Computed values

MACE-MPA-0 (machine-learned potential) run on Li4Au2GaPb [R3m], -3% (10-10) biaxial strain, out-of-plane dimension fixed finished: energy relative to the unstrained cell = 12.35 meV/atom, mean in-plane stress, positive in tension = -4.313 GPa
SevenNet-0 (machine-learned potential) run on CrFeO3 [R3c], +2% biaxial strain in the (0001) plane finished: energy relative to the unstrained cell = 6.679 meV/atom, mean in-plane stress, positive in tension = 5.116 GPa
rev-vdW-DF2 run on TiMo3Se3Te5 [P3m1], -3% biaxial strain in the (0001) plane (remark: doubtful) finished: energy relative to the unstrained cell = 20.53 meV/atom
PBE run on stannite copper zinc tin selenide, +1.5% (100) biaxial strain finished: energy relative to the unstrained cell = 2.098 meV/atom, mean in-plane stress, positive in tension = 0.941 GPa
LDA run on chalcopyrite CGSe, +0.8% (001) biaxial strain finished: energy relative to the unstrained cell = 0.766 meV/atom, mean in-plane stress, positive in tension = 0.717 GPa
PBEsol run on FeNiB [Ima2], +3.6% (001) biaxial strain (remark: doubtful) finished: energy relative to the unstrained cell = 25.40 meV/atom
PBE run on Hg5Se2Te3 [R3m], +3% (001) biaxial strain, out-of-plane dimension fixed finished: energy relative to the unstrained cell = 15.19 meV/atom, mean in-plane stress, positive in tension = 2.198 GPa
revPBE run on FeCu3 [P4/mmm], +2.4% biaxial strain in the (001) plane (remark: doubtful: it includes the strain energy of another functional's geometry) finished: energy relative to the unstrained cell = -5.872 meV/atom
PBEsol run on antiferrodistortive strontium titanium trioxide, uniaxially strained by +2% along [001] finished: energy relative to the unstrained cell = 3.786 meV/atom, uniaxial stress, positive in tension = 5.031 GPa
SevenNet-l3i5 (machine-learned potential) run on Sr2AlTaO6 [P4/mmm], +1.5% biaxial strain in the (001) plane finished: energy relative to the unstrained cell = 5.892 meV/atom, mean in-plane stress, positive in tension = 4.990 GPa
LDA run on Cd3F2Br2Cl2 [Fmmm], uniaxially strained by -0.5% along [001] finished: energy relative to the unstrained cell = 0.126 meV/atom, uniaxial stress, positive in tension = -0.316 GPa
PET-MAD-S 1.6+D3(BJ) (machine-learned potential) run on BiSb3S2Te4 [Cm], -0.8% uniaxial strain along [100] finished: energy relative to the unstrained cell = 0.161 meV/atom, uniaxial stress, positive in tension = -0.218 GPa
SevenNet-l3i5 (machine-learned potential) run on Y2MnCoO6 [P-6m2], -2% (11-20) biaxial strain (remark: not the ground state) finished: energy relative to the unstrained cell = 5.910 meV/atom, mean in-plane stress, positive in tension = -3.844 GPa
PET-OMat-S (machine-learned potential) run on La4Mn3FeSi4 [Pmm2], +3% (001) biaxial strain, out-of-plane dimension fixed finished: energy relative to the unstrained cell = 18.27 meV/atom, mean in-plane stress, positive in tension = 4.269 GPa
PET-OMat-S (machine-learned potential) run on PtNiSi2 [Pmn21], -0.8% (001) biaxial strain finished: energy relative to the unstrained cell = 1.400 meV/atom, mean in-plane stress, positive in tension = -2.069 GPa
MACE-MPA-0+D3(BJ) (machine-learned potential) run on bayerite H3AlO3 [P21/c], -2% (100) biaxial strain finished: energy relative to the unstrained cell = 4.582 meV/atom, mean in-plane stress, positive in tension = -5.168 GPa
PBE run on silicon(IV) oxide (SiO2) [Pna21], +2.25% [100]/[010] shear strain finished: energy relative to the unstrained cell = 0.696 meV/atom, shear stress = 0.637 GPa
PBEsol run on GaNbC2 [P63mc], +1.5% (11-20) biaxial strain (remark: doubtful) finished: energy relative to the unstrained cell = 3.783 meV/atom
PBE run on InGaAlAs3 [Imm2], +3% (100) biaxial strain, out-of-plane dimension fixed finished: energy relative to the unstrained cell = 17.91 meV/atom, mean in-plane stress, positive in tension = 3.672 GPa
PET-MAD-S 1.6 (machine-learned potential) run on TiNbN2 [P4/mmm], +1% strain along [110], no Poisson relaxation finished: energy relative to the unstrained cell = 1.657 meV/atom, uniaxial stress, positive in tension = 5.126 GPa
PET-OMAD-S (machine-learned potential) run on LaIr2 [Fd-3m], -4.5% biaxial strain in the (001) plane, other dimensions held finished: energy relative to the unstrained cell = 102.0 meV/atom, mean in-plane stress, positive in tension = -22.02 GPa
SevenNet-0 (machine-learned potential) run on MgB2TiO6 [R-3], -0.8% (11-20) biaxial strain finished: energy relative to the unstrained cell = 0.973 meV/atom, mean in-plane stress, positive in tension = -2.116 GPa
MACE-MPA-0+D3(BJ) (machine-learned potential) run on copper monoiodide (CuI) [P3m1], -1% (0001) biaxial strain finished: energy relative to the unstrained cell = 1.244 meV/atom, mean in-plane stress, positive in tension = -0.811 GPa
GFN1-xTB (tight binding) run on hcp Ir [P63/mmc], +2% biaxial strain in the (0001) plane finished: energy relative to the unstrained cell = 9.769 meV/atom, mean in-plane stress, positive in tension = 3.793 GPa
LDA run on HgCdSTe [R3m], +1.5% (10-10) biaxial strain finished: energy relative to the unstrained cell = 2.535 meV/atom, mean in-plane stress, positive in tension = 0.991 GPa
PBE run on Ba2ZrTiO6 [P4/mmm], uniaxially strained by -1.5% along [001] finished: energy relative to the unstrained cell = 2.608 meV/atom, uniaxial stress, positive in tension = -3.973 GPa
PBE run on K2NaGaP2 [Ibam], +3% strain along [010], no Poisson relaxation finished: energy relative to the unstrained cell = 2.273 meV/atom, uniaxial stress, positive in tension = 0.988 GPa
r2SCAN+D3(BJ) run on matlockite-type calcium hydride bromide, -1% (001) biaxial strain finished: energy relative to the unstrained cell = 0.918 meV/atom, mean in-plane stress, positive in tension = -0.778 GPa
SevenNet-l3i5+D3(BJ) (machine-learned potential) run on InAlO3 [R32], -2% (10-10) biaxial strain finished: energy relative to the unstrained cell = 8.602 meV/atom, mean in-plane stress, positive in tension = -6.497 GPa
rev-vdW-DF2 run on Sn3PtSe8 [P-3m1], +2% biaxial strain in the (0001) plane finished: energy relative to the unstrained cell = 6.648 meV/atom, mean in-plane stress, positive in tension = 2.107 GPa
PET-OMat-S (machine-learned potential) run on HfVSe2Te2, freestanding sheet, uniaxial strain ε_xx = -1%, x ∥ shortest lattice vector finished: energy relative to the unstrained cell = 0.545 meV/atom, uniaxial stress, positive in tension = -0.449 N/m
PBE run on CuAu-ordered InGaP2 [P-4m2], +1.5% (001) biaxial strain finished: energy relative to the unstrained cell = 3.132 meV/atom, mean in-plane stress, positive in tension = 1.464 GPa